First-principles data

optB88-vdW on rev-vdW-DF2 geometries gives an ordered monolayer of the alcohol C12H26O (R-OH → RO* + H*, R = dodecyl, H* on a surface anion) on bare rutile SnO2(110) (4.66 molecules per nm², 2 per cell) (remark: this kind of calculation missed its lab check; sensitive to the slab's thickness; such changes were mostly too negative; protons moved, so the layer isn't quite the equation's product) a coating-induced work function change Δφ from the vacuum level shift under flat-band conditions of -2.13 eV.

r2SCAN+rVV10 on rev-vdW-DF2 geometries predicts that an ordered monolayer of the carboxylic acid C13H10O2 (R-COOH → RCOO* + H*, R = biphenyl-4-yl, H* on a surface anion) on bare AlN(10-10) (4.32 molecules per nm², 2 per cell) (remark: this kind of calculation missed its lab check; such changes were mostly too negative) has a coating-induced work function change Δφ from the vacuum level shift under flat-band conditions of -1.39 eV.

optB88-vdW on rev-vdW-DF2 geometries gives an ordered monolayer of the phosphonic acid C4H11O3P (R-PO(OH)2 → RPO3H* + H*, R = butyl, H* on a surface anion) on bare MgO(100) surface (packing density 3.25 molecules/nm², 2 per supercell) (remark: this kind of calculation missed its lab check; such changes were mostly too negative) a coating-induced work function change Δφ from the vacuum level shift under flat-band conditions of 1.00 eV.

optB88-vdW on rev-vdW-DF2 geometries gives an ordered monolayer of the thiol C6H6S (R-SH → RS* + ½ H2, R = phenyl) on bare tetragonal W2N(001), of the β-Mo2N type (3.64 molecules per nm², 2 per cell) (remark: this kind of calculation missed its lab check; such changes were mostly too negative; noisy by about 0.05 eV; a ring has leant over, and binds through its carbons) a work function shift ΔΦ on coating of -1.02 eV.

BEEF-vdW on rev-vdW-DF2 geometries gives an ordered monolayer of the phosphonic acid C7H9O3P (R-PO(OH)2 → RPO3H* + ½ H2, R = benzyl) on clean Ni(111) (packing density 3.85 molecules/nm², 2 per supercell) (remark: this kind of calculation missed its lab check; such changes were mostly too negative) a work function shift ΔΦ on coating of -1.64 eV.

r2SCAN+rVV10 on rev-vdW-DF2 geometries predicts that an ordered monolayer of the phosphonic acid C7H9O3P (R-PO(OH)2 → RPO3H* + H*, R = benzyl, H* on a surface anion) on clean α-Al2O3(0001) surface (packing density 2.56 molecules/nm², 1 per supercell) (remark: this kind of calculation missed its lab check; such changes were mostly too negative; protons moved, so the layer isn't quite the equation's product; includes a rearrangement of the surface) has a coating-induced work function change Δφ from the vacuum level shift under flat-band conditions of -0.10 eV.

r2SCAN+rVV10 on rev-vdW-DF2 geometries predicts that an ordered monolayer of the amine C6H7N (R-NH2 → RNH2*, R = phenyl) on bare rutile GeO2(110) (packing density 4.2 molecules/nm², 3 per supercell) (remark: this kind of calculation missed its lab check; sensitive to the slab's thickness; such changes were mostly too negative; not every molecule is bonded to the surface) has a coating-induced work function change Δφ from the vacuum level shift under flat-band conditions of -2.47 eV.

optB88-vdW on rev-vdW-DF2 geometries predicts that an ordered monolayer of the alcohol C4H10O (R-OH → RO* + ½ H2, R = butyl) on clean Ag(111) (packing density 4.63 molecules/nm², 1 per supercell) (remark: this kind of calculation missed its lab check; such changes were mostly too negative; noisy by about 0.05 eV) has a work function shift ΔΦ on coating of -0.83 eV.

rev-vdW-DF2 gives an ordered monolayer of the carboxylic acid C13H26O2 (R-COOH → RCOO* + ½ H2, R = dodecyl) on clean Al(111) (packing density 4.15 molecules/nm², 2 per supercell) (remark: this kind of calculation missed its lab check; such changes were mostly too negative; a thicker slab binds a little more weakly) a work function shift ΔΦ on coating of -1.57 eV.

r2SCAN+rVV10 on rev-vdW-DF2 geometries gives an ordered monolayer of the thiol C10H5F17S (R-SH → RS* + ½ H2, R = 1H,1H,2H,2H-perfluorodecyl) on bare θ-TaN(0001), ending in Ta (3.36 molecules per nm², 1 per cell) (remark: this kind of calculation missed its lab check; such changes were mostly too negative) a work function shift ΔΦ on coating of -0.71 eV.

BEEF-vdW on rev-vdW-DF2 geometries gives an ordered monolayer of C6H6O (R-OH → RO* + ½ H2, R = phenyl) on bare TiN(100) surface (packing density 3.74 molecules/nm², 1 per supercell) (remark: this kind of calculation missed its lab check; such changes were mostly too negative) a work function shift ΔΦ on coating of 1.00 eV.

rev-vdW-DF2 predicts that an ordered monolayer of the alcohol C12H26O (R-OH → RO* + ½ H2, R = dodecyl) on bare Ir(111) (4.49 molecules per nm², 2 per cell) (remark: this kind of calculation missed its lab check; such changes were mostly too negative) has a work function shift ΔΦ on coating of -1.51 eV.

rev-vdW-DF2 gives an ordered monolayer of the carboxylic acid C7H6O2 (R-COOH → RCOO* + ½ H2, R = phenyl) on bare W(110) (4.04 molecules per nm², 2 per cell) (remark: this kind of calculation missed its lab check; such changes were mostly too negative; a carboxylate has bent over, and binds through its carbon too; a ring has leant over, and binds through its carbons) a work function shift ΔΦ on coating of -1.57 eV.

r2SCAN+rVV10 on rev-vdW-DF2 geometries gives an ordered monolayer of the thiol C12H26S (R-SH → RS* + H*, R = dodecyl, H* on a surface anion) on bare La2O3(0001) in its hexagonal polymorph (packing density 2.99 molecules/nm², 2 per supercell) (remark: this kind of calculation missed its lab check; such changes were mostly too negative; includes a rearrangement of the surface) a coating-induced work function change Δφ from the vacuum level shift under flat-band conditions of -0.05 eV.

BEEF-vdW on rev-vdW-DF2 geometries gives an ordered monolayer of the alcohol C10H5F17O (R-OH → RO* + ½ H2, R = 1H,1H,2H,2H-perfluorodecyl) on clean Pt(111) (packing density 2.5 molecules/nm², 1 per supercell) (remark: this kind of calculation missed its lab check; such changes were mostly too negative) a work function shift ΔΦ on coating of 0.31 eV.

r2SCAN+rVV10 on rev-vdW-DF2 geometries gives an ordered monolayer of the alkyne C10H18 (R-C≡CH → RCC* + ½ H2, R = octyl) on bare RuAl(110) surface (packing density 3.19 molecules/nm², 2 per supercell) (remark: this kind of calculation missed its lab check; r2SCAN+rVV10's magnetism here may be an artefact; such changes were mostly too negative) a work function shift ΔΦ on coating of -1.11 eV.

BEEF-vdW on rev-vdW-DF2 geometries gives an ordered monolayer of the sulfonic acid C6H6O3S (R-SO3H → RSO3* + H*, R = phenyl, H* on a surface anion) on bare tetragonal SrTiO3(001), TiO2-ended (packing density 3.3 molecules/nm², 1 per supercell) (remark: this kind of calculation missed its lab check; such changes were mostly too negative) a coating-induced work function change Δφ from the vacuum level shift under flat-band conditions of -0.97 eV.